Relaxed structures from a DFT study of these cases:
- Zn on In's site with added H near the interface of amorphous HfO2 on amorphous In2O3
- Zn on In's site near the interface of amorphous HfO2 on amorphous In2O3

They can include metastable forms and reference structures, such as a clean host or a free molecule. Learned potentials proposed many of the starting structures, and made any amorphous part.

A periodic cell (Hf40In51O158Zn, charge +1), relaxed in r2SCAN:
250
Lattice="11 0 0 0 11 0 0 0 26.2338" pbc="T T T"
O 10.888 9.471 0.058
Hf 7.725 8.125 0.237
O 5.892 9.431 0.222
Hf 5.52 5.476 0.299
O 9.536 7.105 0.251
O 0.034 4.548 0.421
O 1.098 0.822 0.59
In 1.815 5.7 0.618
O 3.876 6.478 0.599
In 9.892 0.243 0.652
O 7.779 0.823 0.778
O 2.76 3.669 1.033
O 2.83 9.645 1.152
In 5.773 0.282 1.418
In 0.803 2.902 1.44
In 4.41 8.308 1.529
O 3.826 1.256 1.647
O 6.488 7.175 1.7
O 8.63 9.206 1.777
O 9.93 1.979 1.939
In 7.936 2.806 2.043
O 5.643 4.495 2.036
In 10.686 8.314 1.964
O 1.445 7.22 2.116
In 2.139 0.139 2.47
O 6.154 1.896 2.739
O 8.392 4.746 2.736
In 4.255 3.027 2.778
O 1.047 4.724 2.954
O 5.539 9.909 3.091
O 0.202 10.182 3.08
O 1.38 1.942 3.315
In 6.663 5.774 3.343
In 7.42 9.01 3.437
O 4.2 7.44 3.456
In 10.16 5.269 3.63
In 2.343 6.438 3.816
O 10.052 7.407 3.836
In 10.3 1.476 3.964
O 8.277 2.093 4.195
O 3.581 4.477 4.259
O 2.648 10.619 4.542
O 7.185 7.344 4.625
In 6.366 0.95 4.7
In 1.681 3.564 4.683
O 4.379 1.982 4.755
In 4.157 9.059 4.807
O 10.54 3.43 4.933
O 7.873 10.413 4.898
In 0.789 9.654 5.062
O 6.458 4.774 5.27
O 2.21 8.081 5.318
O 9.164 5.413 5.626
O 1.391 5.582 5.614
O 10.647 0.504 5.733
In 8.303 3.463 5.775
In 9.195 7.451 5.809
In 4.836 3.645 5.99
O 5.096 10.588 6.05
In 3.264 0.828 6.252
O 6.697 2.233 6.432
O 1.876 2.587 6.522
In 6.266 6.482 6.513
O 10.408 8.987 6.525
O 4.656 7.864 6.571
In 8.909 10.53 6.694
In 10.821 4.853 6.9
In 2.68 6.752 7.011
O 7.61 8.101 7.124
O 4.408 5.306 7.388
In 0.311 1.627 7.537
O 4.21 2.317 7.611
O 9.61 3.195 7.582
O 1.859 10.956 7.662
In 5.654 9.315 7.836
O 10.041 6.518 8.011
In 5.998 1.318 8.249
O 1.573 5.035 8.187
O 7.386 10.702 8.17
O 7.308 5.473 8.345
O 10.088 0.192 8.389
O 1.665 7.753 8.526
In 2.884 3.549 8.634
In 0.47 9.447 8.574
O 4.602 10.823 8.844
In 8.295 7.355 8.981
O 5.882 7.824 9.315
O 1.438 2.173 9.407
O 6.587 2.887 9.388
In 5.528 5.654 9.417
In 8.498 3.795 9.452
In 0.532 6.213 9.548
In 2.816 0.426 9.713
O 9.637 8.96 9.682
In 8.717 0 10.006
O 4.154 4.261 10.139
O 10.283 4.603 10.196
O 1.427 10.086 10.45
O 9.362 1.97 10.66
O 6.717 0.355 10.768
O 8.131 7.142 11.011
In 0.302 2.923 11.076
O 3.372 7.355 11.12
O 3.703 1.614 11.234
In 5.492 2.801 11.187
Zn 5.254 8.025 11.186
O 0.439 7.122 11.388
O 7.458 4.126 11.463
O 5.622 6.055 11.519
O 1.697 4.563 11.654
In 9.673 8.269 11.779
In 1.926 8.611 11.812
In 3.608 5.441 11.962
O 6.741 1.11 12.068
O 8.874 10.251 12.055
In 8.411 2.633 12.493
In 7.492 5.95 12.56
O 0.856 1.532 12.776
In 0.138 5.536 12.842
O 5.744 8.733 12.915
O 4.567 3.632 12.993
O 10.238 3.684 12.953
In 2.888 2.306 13.068
O 0.208 9.022 13.228
In 7.108 10.211 13.264
O 9.435 6.821 13.396
O 3.101 9.077 13.475
In 10.34 10.87 13.469
O 9.233 1.512 14.055
O 3.942 6.046 14.069
O 7.098 3.168 14.171
O 1.665 3.8 14.26
O 6.7 5.827 14.471
O 3.64 1.014 14.56
Hf 0.119 2.609 14.623
Hf 4.482 8.068 14.592
O 8.841 9.36 14.629
O 0.764 6.338 14.703
Hf 5.44 4.192 14.816
In 2.221 10.427 14.757
O 6.867 0.293 15.075
Hf 10.422 7.93 15.12
O 0.487 0.516 15.196
Hf 2.443 5.453 15.485
O 6.243 8.355 15.491
Hf 7.948 2.11 15.704
O 9.623 3.542 15.684
O 1.178 8.817 15.683
O 3.635 3.811 15.892
O 3.858 9.714 16.021
Hf 4.899 0.59 16.182
O 9.165 6.432 16.202
O 3.37 7.163 16.235
O 5.908 2.529 16.325
Hf 7.125 6.772 16.357
Hf 8.079 9.949 16.477
O 9.152 0.698 16.621
O 0.889 2.465 16.624
O 5.73 5.282 16.663
O 9.926 9.026 16.919
Hf 9.361 4.694 17.311
Hf 2.324 8.523 17.318
Hf 0.113 0.791 17.433
O 1.819 5.035 17.359
O 6.276 10.723 17.441
O 3.61 1.101 17.596
O 8.041 3.159 17.552
O 7.504 8.317 17.641
Hf 2.591 3.093 17.653
O 1.409 10.329 17.941
Hf 6.252 3.95 18.033
O 0.781 7.425 18.096
O 7.64 5.588 18.238
O 4.412 3.385 18.557
O 10.639 4.449 18.764
O 8.546 10.214 18.823
Hf 10.139 8.581 18.931
O 10.067 1.55 19.037
O 1.501 1.644 18.958
Hf 6.581 9.637 19.097
O 3.2 9 19.161
Hf 2.923 0.108 19.4
Hf 1.26 5.796 19.35
O 5.827 7.836 19.467
O 2.14 3.859 19.625
O 3.198 6.206 19.618
O 9.044 7.23 19.855
O 4.97 10.703 19.889
Hf 0.24 2.916 20.141
O 6.131 4.453 20.087
Hf 7.144 6.388 20.224
O 10.563 9.949 20.328
Hf 8.95 0.541 20.427
Hf 4.099 3.645 20.532
Hf 4.039 7.641 20.546
O 7.217 1.765 20.583
O 0.474 7.469 20.578
O 3.675 1.672 20.776
O 7.198 10.21 21.043
O 0.31 4.917 21.166
O 1.982 10.705 21.232
O 9.596 2.458 21.337
O 8.452 5.111 21.267
Hf 5.632 0.743 21.523
O 5.48 6.602 21.557
Hf 7.47 3.454 21.826
Hf 9.9 6.52 21.844
Hf 0.881 9.086 21.793
O 1.107 2.458 21.993
O 3.199 4.679 21.994
O 7.82 7.549 21.989
O 5.384 2.824 22.135
O 2.779 8.022 22.07
O 9.307 0.107 22.382
O 10.02 8.507 22.653
O 4.278 10.912 22.744
Hf 2.495 1.049 22.846
Hf 8.043 9.533 22.892
Hf 1.317 4.433 23.028
O 6.493 4.736 23.207
O 0.647 6.452 23.194
Hf 10.243 1.763 23.286
Hf 6.534 6.751 23.409
O 6.797 0.263 23.529
O 8.206 2.691 23.488
Hf 4.459 4.357 23.614
O 6.168 8.781 23.625
O 0.826 0.565 23.8
O 3.021 2.786 23.843
O 9.2 6.256 23.891
O 1.171 9.012 23.86
O 10.741 3.647 23.999
Hf 2.651 7.276 24.042
O 4.609 6.378 24.056
O 2.505 5.204 24.506
Hf 5.059 10.268 24.549
Hf 10.478 7.851 24.704
O 8.589 8.985 24.816
O 3.158 0.395 24.9
O 3.549 8.883 24.92
O 9.401 1.086 25.032
Hf 7.473 1.721 25.113
In 9.418 4.757 25.382
O 4.989 3.848 25.506
O 6.91 6.515 25.467
O 5.523 1.088 25.622
O 1.296 7.345 25.617
Hf 1.825 10.036 25.609
In 3.577 2.209 25.919
O 7.891 3.514 26.161

A periodic cell (Hf40In51O158Zn, net moment 1 μB), relaxed in r2SCAN:
250
Lattice="11 0 0 0 11 0 0 0 26.2338" pbc="T T T"
O 10.924 9.518 0.064
Hf 5.4 5.556 0.193
O 9.525 7.173 0.242
Hf 7.749 8.25 0.247
O 5.889 9.534 0.231
O 0.016 4.617 0.444
In 9.853 0.269 0.585
O 1.131 0.863 0.568
O 3.821 6.618 0.641
O 7.761 0.909 0.724
In 1.747 5.816 0.801
O 2.757 3.766 0.994
O 2.87 9.719 1.164
In 5.769 0.414 1.378
In 0.818 2.945 1.417
O 3.82 1.347 1.594
In 4.45 8.412 1.59
O 8.721 9.399 1.716
O 9.965 2 1.84
O 6.598 7.492 1.87
In 8.001 2.895 2.009
O 5.584 4.74 1.99
In 10.702 8.454 2.032
O 1.466 7.392 2.25
In 2.191 0.206 2.486
O 6.139 2.117 2.607
In 4.221 3.178 2.685
O 8.369 4.792 2.87
O 1.097 4.865 2.916
O 5.644 10.158 3.143
O 0.261 10.263 3.181
O 1.434 2.022 3.294
In 6.642 5.909 3.368
In 7.447 9.031 3.361
O 4.282 7.581 3.529
In 10.206 5.339 3.665
O 9.859 7.43 3.729
In 10.34 1.389 3.851
In 2.412 6.524 3.906
O 8.307 1.999 4.043
O 3.544 4.588 4.204
In 6.394 0.971 4.493
O 2.758 10.605 4.487
O 4.366 2.089 4.591
O 10.47 3.413 4.648
In 1.608 3.674 4.714
O 7.122 7.47 4.716
O 7.942 10.397 4.834
In 4.315 9.124 4.983
In 0.945 9.714 5.21
O 6.566 4.864 5.254
O 2.342 8.109 5.416
In 8.439 3.493 5.577
O 10.719 0.507 5.685
O 1.317 5.61 5.681
In 9.049 7.463 5.713
In 4.894 3.707 5.822
O 9.368 5.436 5.865
O 5.153 10.851 6.02
In 3.255 0.962 6.079
O 6.763 2.336 6.206
O 1.86 2.615 6.505
O 10.4 8.887 6.45
In 9.015 10.539 6.576
In 6.206 6.383 6.731
O 4.808 8.026 6.771
In 2.76 6.716 7.045
O 4.41 5.292 7.152
O 9.646 2.966 7.372
In 10.827 4.899 7.373
O 7.695 7.728 7.37
O 1.904 10.883 7.416
In 0.341 1.519 7.52
O 4.316 2.341 7.468
In 6.017 1.117 7.707
O 7.431 10.527 7.928
O 1.79 5.038 8.255
In 5.873 9.086 8.29
O 10.14 0 8.373
O 10.476 6.722 8.4
O 7.428 5.038 8.459
In 2.986 3.428 8.598
O 1.942 7.838 8.571
In 0.201 8.971 8.59
O 4.631 10.802 8.883
In 8.541 6.897 9.114
In 8.535 3.3 9.289
O 1.516 2.028 9.359
O 5.82 7.246 9.372
In 2.572 0.083 9.475
O 6.959 1.739 9.492
O 10.365 4.304 9.607
O 9.435 8.831 9.761
In 5.946 5.12 9.942
In 1.239 6.185 9.897
In 8.588 10.826 9.893
O 4.191 4.103 10.145
O 6.592 9.689 10.372
O 1.23 9.841 10.45
In 5.563 0.563 10.726
O 9.384 1.75 10.708
In 0.238 2.918 10.966
O 2.921 6.948 11.124
O 7.972 7.002 11.127
O 3.581 0.84 11.216
O 7.511 4.151 11.19
Zn 6.084 7.937 11.157
O 1.541 4.557 11.465
O 0.226 7.054 11.495
O 5.57 6.112 11.824
In 3.563 5.144 11.943
In 9.529 8.229 11.859
In 1.837 8.496 11.94
O 8.885 10.253 12.059
O 6.636 1.01 12.406
In 8.127 2.517 12.353
O 0.933 1.649 12.679
O 10.061 3.693 12.771
In 7.602 5.666 12.778
In 3.074 1.934 12.876
O 5.925 8.683 12.908
In 0.089 5.491 12.978
O 4.374 3.489 13.091
In 10.481 0.048 13.182
O 0.116 9.067 13.306
In 7.194 10.259 13.414
O 9.325 6.777 13.479
O 3.153 8.905 13.521
O 9.189 1.564 13.971
O 3.804 5.823 14.048
O 7.163 3.582 14.118
O 1.38 4.079 14.234
Hf 4.676 7.708 14.273
O 6.369 6.137 14.442
O 3.69 0.864 14.534
Hf 0.065 2.661 14.56
Hf 5.234 4.242 14.799
O 0.662 6.511 14.764
O 8.635 9.296 14.768
In 2.253 10.319 14.792
O 0.521 0.555 15.048
O 6.879 0.412 15.197
Hf 10.346 8.06 15.186
Hf 2.3 5.548 15.514
Hf 7.909 2.266 15.594
O 9.629 3.667 15.631
O 5.9 8.427 15.603
O 1.118 8.886 15.775
O 3.48 3.843 15.894
O 3.318 7.245 16.102
O 5.849 2.656 16.212
O 9.055 6.551 16.214
Hf 4.856 0.622 16.261
Hf 7.009 6.932 16.387
O 3.638 9.966 16.417
O 9.166 0.895 16.588
O 0.875 2.487 16.554
O 5.654 5.375 16.647
Hf 8.09 10.154 16.58
O 9.918 9.198 16.982
Hf 9.32 4.803 17.271
Hf 2.38 8.578 17.326
Hf 0.096 0.84 17.413
O 1.744 5.115 17.396
O 7.989 3.279 17.457
O 6.258 10.861 17.528
O 7.422 8.461 17.62
O 3.615 1.284 17.673
Hf 2.534 3.155 17.651
Hf 6.209 4.064 17.999
O 0.741 7.486 18.131
O 1.31 10.347 18.067
O 7.575 5.695 18.23
O 4.359 3.568 18.526
O 10.57 4.521 18.756
O 8.514 10.317 18.835
O 1.451 1.713 18.935
O 10.044 1.604 19.022
Hf 10.201 8.689 18.971
Hf 6.544 9.704 19.134
O 3.161 9.03 19.233
Hf 2.881 0.159 19.383
Hf 1.22 5.873 19.358
O 5.792 7.892 19.492
O 2.091 3.921 19.634
O 3.168 6.263 19.638
O 9.033 7.337 19.835
O 4.928 10.759 19.903
Hf 0.199 2.993 20.114
O 6.117 4.529 20.081
Hf 7.13 6.469 20.231
Hf 8.924 0.619 20.426
O 10.521 10.04 20.408
Hf 4.064 3.721 20.504
O 7.186 1.836 20.568
O 0.466 7.574 20.628
Hf 4.011 7.683 20.593
O 3.644 1.748 20.765
O 7.169 10.28 21.056
O 0.277 5.016 21.162
O 1.978 10.767 21.227
O 9.559 2.548 21.313
O 8.432 5.202 21.272
Hf 5.603 0.818 21.514
O 5.488 6.673 21.619
Hf 7.45 3.529 21.8
Hf 0.876 9.175 21.848
Hf 9.87 6.624 21.853
O 1.07 2.543 21.977
O 3.185 4.758 21.966
O 7.823 7.645 21.981
O 5.362 2.904 22.119
O 2.764 8.049 22.135
O 9.26 0.208 22.388
O 10.015 8.599 22.697
O 4.264 10.966 22.732
Hf 2.477 1.119 22.819
Hf 8.035 9.619 22.903
Hf 1.288 4.516 23.011
O 6.497 4.79 23.223
Hf 10.225 1.848 23.258
O 0.547 6.5 23.257
O 6.779 0.328 23.516
O 8.189 2.761 23.458
Hf 6.617 6.792 23.453
Hf 4.444 4.426 23.572
O 0.792 0.604 23.72
O 6.195 8.825 23.669
O 3 2.852 23.815
O 9.062 6.353 23.889
O 1.186 9.047 23.913
O 10.721 3.729 23.999
Hf 2.667 7.331 24.115
O 4.674 6.408 24.179
O 2.527 5.269 24.435
Hf 5.063 10.333 24.538
Hf 10.481 7.922 24.734
O 8.615 9.112 24.84
O 3.134 0.455 24.86
O 3.572 8.943 24.946
O 9.39 1.172 25
Hf 7.455 1.817 25.091
In 9.419 4.856 25.384
O 4.966 3.881 25.468
O 5.501 1.168 25.569
O 6.888 6.62 25.568
Hf 1.854 10.1 25.647
O 1.291 7.358 25.663
In 3.544 2.267 25.879
O 7.905 3.598 26.143

A periodic cell (Hf40In51O158Zn, charge +2, net moment 1 μB), relaxed in r2SCAN:
250
Lattice="11 0 0 0 11 0 0 0 26.2338" pbc="T T T"
O 10.889 9.478 0.053
Hf 7.727 8.136 0.249
Hf 5.505 5.475 0.277
O 9.531 7.128 0.271
O 5.863 9.447 0.255
O 0.01 4.547 0.431
O 1.092 0.833 0.584
In 1.79 5.694 0.637
O 3.852 6.469 0.578
In 9.874 0.236 0.652
O 7.769 0.831 0.775
O 2.748 3.675 1.029
O 2.806 9.668 1.146
In 5.764 0.309 1.424
In 0.793 2.896 1.429
In 4.358 8.304 1.461
O 3.818 1.27 1.644
O 6.489 7.225 1.721
O 8.641 9.243 1.775
O 9.929 1.972 1.936
In 7.945 2.808 2.034
O 5.617 4.54 2.031
In 10.689 8.33 1.957
O 1.45 7.24 2.119
In 2.134 0.155 2.469
O 6.145 1.952 2.721
In 4.247 3.051 2.766
O 8.391 4.74 2.756
O 1.052 4.744 2.953
O 0.195 10.203 3.09
O 5.604 10.064 3.208
O 1.375 1.955 3.317
In 6.671 5.793 3.325
O 4.189 7.515 3.419
In 7.427 9.03 3.432
In 10.164 5.286 3.626
In 2.353 6.458 3.814
O 10.053 7.425 3.835
In 10.304 1.458 3.96
O 8.278 2.055 4.18
O 3.577 4.5 4.264
O 2.64 10.622 4.542
O 7.186 7.36 4.622
In 6.355 0.915 4.657
O 4.364 1.985 4.739
In 1.673 3.579 4.68
In 4.167 9.088 4.808
O 10.524 3.436 4.924
O 7.891 10.386 4.941
In 0.786 9.647 5.059
O 6.457 4.784 5.261
O 2.219 8.087 5.329
O 9.155 5.431 5.634
O 1.379 5.593 5.614
O 10.66 0.505 5.747
In 8.308 3.456 5.732
In 9.179 7.475 5.792
In 4.844 3.639 5.968
O 5.08 10.609 6.091
In 3.244 0.844 6.233
O 6.689 2.236 6.398
O 1.865 2.594 6.525
In 6.274 6.491 6.486
O 10.423 8.976 6.546
O 4.663 7.863 6.563
In 8.929 10.536 6.714
In 10.804 4.861 6.894
In 2.667 6.753 7.005
O 7.606 8.078 7.151
O 4.392 5.305 7.385
In 0.302 1.627 7.543
O 4.207 2.319 7.604
O 9.597 3.196 7.576
O 1.866 10.954 7.678
In 5.655 9.316 7.828
O 10.043 6.505 8.052
In 5.995 1.306 8.195
O 1.556 5.019 8.184
O 7.397 10.697 8.189
O 10.1 0.186 8.422
O 7.285 5.464 8.39
In 2.865 3.533 8.616
O 1.695 7.726 8.574
In 0.48 9.423 8.581
O 4.635 10.814 8.889
In 8.3 7.332 9.008
O 5.856 7.809 9.308
O 1.42 2.17 9.414
O 6.602 2.817 9.413
In 8.469 3.802 9.421
In 5.447 5.671 9.354
In 0.537 6.171 9.574
In 2.819 0.415 9.693
O 9.651 8.94 9.686
In 8.697 0.012 10.013
O 4.151 4.247 10.137
O 10.219 4.624 10.234
O 1.475 10.039 10.456
O 9.314 2.004 10.662
O 6.701 0.326 10.837
In 0.268 2.925 11.068
O 3.503 7.292 11.094
O 8.021 7.285 11.066
O 3.677 1.591 11.236
In 5.462 2.743 11.167
Zn 5.392 8.076 11.17
O 0.491 7.135 11.398
O 7.375 4.215 11.471
O 5.588 6.059 11.524
O 1.649 4.61 11.568
In 9.709 8.292 11.768
In 1.985 8.582 11.814
In 3.57 5.347 11.986
O 8.899 10.268 12.049
O 6.743 1.129 12.106
In 8.379 2.686 12.491
In 7.552 6.006 12.614
O 0.842 1.545 12.753
O 10.216 3.7 12.948
In 0.151 5.534 12.853
O 5.773 8.725 12.913
O 4.555 3.602 12.981
In 2.885 2.249 13.085
O 0.232 9.028 13.232
In 7.14 10.208 13.271
O 9.455 6.823 13.368
O 3.127 9.034 13.47
In 10.354 10.883 13.462
O 9.234 1.531 14.036
O 3.921 6.026 14.045
O 7.107 3.2 14.174
O 1.66 3.809 14.207
O 6.651 5.868 14.458
O 3.643 0.971 14.554
Hf 0.114 2.61 14.616
Hf 4.507 8.044 14.614
O 8.854 9.362 14.621
O 0.757 6.332 14.711
Hf 5.431 4.189 14.818
In 2.227 10.387 14.76
O 6.88 0.293 15.074
Hf 10.432 7.943 15.129
O 0.504 0.515 15.176
Hf 2.436 5.445 15.488
O 6.27 8.371 15.493
Hf 7.955 2.106 15.698
O 9.629 3.545 15.679
O 1.191 8.799 15.691
O 3.626 3.798 15.87
O 3.874 9.688 16.013
Hf 4.909 0.578 16.186
O 9.155 6.426 16.182
O 3.386 7.145 16.229
O 5.908 2.522 16.31
Hf 7.132 6.775 16.375
Hf 8.084 9.946 16.481
O 9.165 0.696 16.607
O 0.899 2.462 16.602
O 5.739 5.268 16.653
O 9.929 9.014 16.915
Hf 9.363 4.691 17.31
Hf 2.337 8.506 17.336
Hf 0.126 0.788 17.428
O 1.825 5.026 17.356
O 6.283 10.716 17.44
O 8.046 3.152 17.546
O 3.616 1.092 17.59
O 7.507 8.311 17.648
Hf 2.592 3.082 17.656
O 1.419 10.319 17.93
Hf 6.259 3.942 18.034
O 0.785 7.418 18.095
O 7.642 5.585 18.235
O 4.415 3.382 18.547
O 10.642 4.442 18.756
O 8.55 10.211 18.814
O 1.507 1.64 18.943
Hf 10.143 8.577 18.939
O 10.076 1.54 19.031
Hf 6.583 9.633 19.105
O 3.208 8.996 19.166
Hf 2.929 0.102 19.404
Hf 1.261 5.79 19.356
O 5.827 7.833 19.474
O 2.144 3.852 19.622
O 3.197 6.21 19.61
O 9.042 7.229 19.856
O 4.975 10.704 19.886
Hf 0.241 2.911 20.139
O 6.132 4.451 20.082
Hf 7.144 6.387 20.234
O 10.564 9.945 20.33
Hf 8.954 0.538 20.424
Hf 4.104 3.638 20.527
O 7.22 1.762 20.579
O 0.474 7.467 20.577
Hf 4.04 7.632 20.559
O 3.674 1.667 20.776
O 7.204 10.206 21.041
O 0.311 4.911 21.159
O 1.983 10.697 21.228
O 9.598 2.452 21.332
O 8.454 5.108 21.269
Hf 5.638 0.74 21.526
O 5.482 6.597 21.567
Hf 7.474 3.45 21.826
Hf 9.9 6.518 21.849
Hf 0.882 9.08 21.799
O 1.107 2.449 21.987
O 3.204 4.678 21.981
O 7.82 7.547 21.993
O 5.388 2.822 22.13
O 2.778 8.013 22.081
O 9.308 0.104 22.381
O 10.019 8.504 22.657
O 4.277 10.902 22.739
Hf 2.5 1.048 22.839
Hf 8.044 9.532 22.895
Hf 1.321 4.429 23.021
O 6.497 4.733 23.211
O 0.638 6.444 23.191
Hf 10.245 1.755 23.286
Hf 6.545 6.748 23.422
O 6.793 0.266 23.52
O 8.215 2.694 23.489
Hf 4.459 4.359 23.605
O 6.17 8.78 23.64
O 0.832 0.554 23.802
O 3.019 2.788 23.832
O 9.188 6.256 23.9
O 1.17 9.001 23.868
O 10.749 3.639 23.997
O 4.62 6.374 24.074
Hf 2.649 7.273 24.059
O 2.51 5.2 24.49
Hf 5.055 10.272 24.548
Hf 10.473 7.849 24.712
O 8.586 8.992 24.821
O 3.162 0.404 24.889
O 3.544 8.884 24.941
O 9.398 1.083 25.03
Hf 7.469 1.723 25.11
In 9.415 4.735 25.363
O 4.984 3.842 25.5
O 6.911 6.525 25.483
O 5.521 1.09 25.615
O 1.278 7.318 25.619
Hf 1.811 10.065 25.593
In 3.571 2.215 25.913
O 7.883 3.515 26.158

A periodic cell (Hf40In51O158Zn, charge +3, net moment 2 μB), relaxed in r2SCAN:
250
Lattice="11 0 0 0 11 0 0 0 26.2338" pbc="T T T"
O 10.88 9.443 0.064
Hf 7.718 8.115 0.228
O 5.879 9.425 0.232
Hf 5.535 5.447 0.302
O 9.531 7.119 0.299
O 0.004 4.515 0.458
In 1.86 5.586 0.5
O 1.079 0.767 0.585
O 3.882 6.434 0.633
In 9.829 0.184 0.652
O 7.753 0.824 0.768
O 2.729 3.612 1.021
O 2.746 9.535 1.214
In 0.769 2.793 1.31
In 5.776 0.274 1.42
In 4.434 8.294 1.502
O 3.82 1.219 1.645
O 6.489 7.178 1.707
O 8.607 9.254 1.766
O 9.904 1.935 1.928
In 10.631 8.322 1.95
In 7.923 2.81 2.034
O 5.644 4.475 2.047
O 1.422 7.112 2.108
In 2.129 0.133 2.47
O 6.155 1.884 2.748
O 8.378 4.753 2.728
In 4.253 3.001 2.772
O 1.095 4.983 2.934
O 5.533 9.921 3.107
O 0.218 10.152 3.071
O 1.379 2.015 3.252
In 6.652 5.784 3.34
In 7.414 9.033 3.439
O 4.229 7.468 3.458
In 10.134 5.302 3.606
O 10.061 7.432 3.823
In 2.448 6.446 3.886
In 10.301 1.519 3.956
O 8.281 2.131 4.215
O 3.587 4.485 4.246
O 2.637 10.648 4.542
O 7.21 7.357 4.622
In 6.37 0.97 4.71
In 1.698 3.592 4.668
O 4.371 2.005 4.759
O 10.583 3.5 4.823
In 4.168 9.104 4.801
O 7.87 10.428 4.909
In 0.789 9.665 5.06
O 6.453 4.801 5.274
O 2.226 8.1 5.322
O 9.184 5.435 5.633
O 1.442 5.585 5.649
O 10.647 0.528 5.716
In 8.283 3.505 5.777
In 9.196 7.476 5.804
In 4.84 3.657 6.003
O 5.094 10.625 6.059
In 3.252 0.85 6.252
O 6.679 2.27 6.442
O 1.857 2.589 6.498
In 6.275 6.518 6.497
O 10.419 9 6.529
O 4.665 7.894 6.563
In 8.918 10.55 6.696
In 10.841 4.886 6.904
In 2.697 6.777 7.04
O 7.62 8.106 7.143
O 4.428 5.338 7.385
In 0.308 1.629 7.535
O 9.622 3.216 7.54
O 4.193 2.335 7.625
O 1.857 10.957 7.668
In 5.666 9.334 7.828
O 10.068 6.537 8.037
In 5.989 1.331 8.247
O 1.583 5.032 8.204
O 7.389 10.722 8.171
O 10.091 0.196 8.398
O 7.313 5.482 8.368
O 1.7 7.745 8.583
In 0.475 9.433 8.581
In 2.861 3.534 8.67
O 4.614 10.826 8.859
In 8.313 7.349 9.003
O 5.872 7.816 9.3
O 1.407 2.168 9.413
O 6.575 2.896 9.403
In 8.476 3.813 9.421
In 5.487 5.661 9.365
In 0.551 6.181 9.588
In 2.811 0.419 9.701
O 9.65 8.959 9.685
In 8.707 0.02 10.007
O 4.154 4.276 10.15
O 10.227 4.627 10.203
O 1.465 10.05 10.455
O 9.306 2.02 10.648
O 6.705 0.372 10.78
In 0.264 2.936 11.073
O 3.499 7.312 11.091
O 8.041 7.272 11.058
O 3.675 1.621 11.219
In 5.466 2.777 11.185
Zn 5.385 8.084 11.162
O 0.486 7.148 11.404
O 7.377 4.227 11.477
O 5.592 6.076 11.527
O 1.643 4.634 11.552
In 9.705 8.303 11.774
In 1.979 8.598 11.821
In 3.566 5.371 11.991
O 8.887 10.28 12.044
O 6.738 1.133 12.073
In 8.376 2.693 12.491
In 7.553 6.019 12.622
O 0.841 1.558 12.75
O 10.213 3.713 12.937
In 0.154 5.545 12.864
O 5.774 8.734 12.905
O 4.546 3.618 12.985
In 2.883 2.259 13.083
O 0.229 9.041 13.229
In 7.135 10.218 13.276
O 9.454 6.835 13.375
O 3.129 9.049 13.47
In 10.342 10.887 13.471
O 9.232 1.542 14.033
O 3.915 6.042 14.045
O 7.096 3.196 14.169
O 1.655 3.826 14.199
O 6.65 5.87 14.462
O 3.644 0.982 14.551
Hf 0.112 2.621 14.614
Hf 4.505 8.057 14.615
O 8.855 9.377 14.619
O 0.755 6.342 14.72
Hf 5.429 4.194 14.823
In 2.224 10.4 14.759
O 6.876 0.302 15.073
Hf 10.428 7.949 15.132
O 0.502 0.528 15.175
Hf 2.436 5.455 15.492
O 6.274 8.378 15.489
Hf 7.953 2.114 15.699
O 9.624 3.555 15.674
O 1.186 8.81 15.688
O 3.62 3.804 15.87
O 3.872 9.698 16.012
Hf 4.907 0.585 16.186
O 9.152 6.432 16.188
O 3.386 7.155 16.231
O 5.907 2.53 16.314
Hf 7.128 6.779 16.376
Hf 8.079 9.952 16.481
O 9.162 0.701 16.605
O 0.894 2.474 16.602
O 5.736 5.272 16.657
O 9.924 9.019 16.916
Hf 9.363 4.695 17.311
Hf 2.33 8.514 17.331
Hf 0.122 0.796 17.424
O 1.826 5.035 17.364
O 6.28 10.72 17.44
O 8.047 3.157 17.547
O 3.614 1.1 17.591
Hf 2.59 3.089 17.656
O 7.506 8.315 17.65
O 1.416 10.327 17.929
Hf 6.257 3.944 18.035
O 0.782 7.424 18.101
O 7.64 5.587 18.239
O 4.41 3.392 18.551
O 10.641 4.444 18.763
O 8.547 10.212 18.818
O 1.503 1.646 18.942
Hf 10.135 8.577 18.937
O 10.072 1.538 19.034
Hf 6.581 9.632 19.102
O 3.204 8.995 19.161
Hf 2.925 0.105 19.397
Hf 1.26 5.791 19.356
O 5.829 7.83 19.476
O 2.139 3.854 19.631
O 3.198 6.199 19.627
O 9.044 7.225 19.864
O 4.969 10.701 19.886
Hf 0.236 2.909 20.139
O 6.135 4.445 20.089
Hf 7.145 6.38 20.23
O 10.56 9.939 20.335
Hf 8.951 0.533 20.426
Hf 4.096 3.648 20.528
Hf 4.039 7.637 20.549
O 7.218 1.757 20.588
O 0.475 7.461 20.588
O 3.678 1.671 20.772
O 7.198 10.199 21.046
O 0.305 4.905 21.173
O 1.984 10.696 21.226
O 9.598 2.444 21.34
O 8.454 5.103 21.274
Hf 5.629 0.74 21.517
O 5.476 6.588 21.561
Hf 7.475 3.446 21.828
Hf 9.903 6.511 21.848
Hf 0.877 9.081 21.799
O 1.108 2.446 21.992
O 3.199 4.671 22.01
O 7.822 7.532 22.005
O 5.385 2.821 22.138
O 2.782 8.023 22.078
O 9.303 0.093 22.385
O 10.023 8.491 22.666
O 4.277 10.906 22.747
Hf 2.49 1.032 22.84
Hf 8.044 9.519 22.892
Hf 1.318 4.414 23.02
O 6.498 4.724 23.222
O 0.663 6.436 23.2
Hf 10.245 1.74 23.284
Hf 6.513 6.744 23.406
O 6.799 0.255 23.536
O 8.221 2.698 23.499
Hf 4.471 4.329 23.612
O 6.165 8.772 23.634
O 0.823 0.534 23.787
O 3.031 2.759 23.845
O 9.226 6.235 23.919
O 1.169 8.982 23.878
O 10.766 3.614 24.023
Hf 2.648 7.261 24.037
O 4.593 6.356 24.056
O 2.49 5.176 24.534
Hf 5.052 10.256 24.543
Hf 10.477 7.824 24.715
O 8.592 8.972 24.822
O 3.146 0.357 24.918
O 3.549 8.852 24.948
O 9.398 1.076 25.041
Hf 7.465 1.705 25.097
In 9.41 4.697 25.359
O 4.98 3.832 25.516
O 6.904 6.513 25.467
O 5.513 1.074 25.617
O 1.298 7.316 25.645
Hf 1.82 9.993 25.616
In 3.595 2.176 25.904
O 7.864 3.51 26.166
